First-principles data

PET-OMAD-S (machine-learned potential) predicts that a (11-20) slab of ordered In₀.₅Al₀.₅N (space group R3m, No. 160) (5.0 Å thick layer) has a surface energy of 1.7 J/m².

SevenNet-l3i5 (machine-learned potential) predicts that a (0001) slab of Sc₂O₃ (scandium(III) oxide) (space group R-3c, No. 167) (9.4 Å thick layer) has a surface energy of 1.3 J/m².

r2SCAN gives the (010) surface of Al2AsP (space group Pmc21) (13.6 Å film) (remark: doubtful: it includes the strain energy of another functional's geometry) a surface energy of 0.8 J/m².

PBEsol gives a (010) slab of MgCdZn₂O₄ (space group Amm2, No. 38) (3.9 Å thick layer) a surface energy of 2.7 J/m².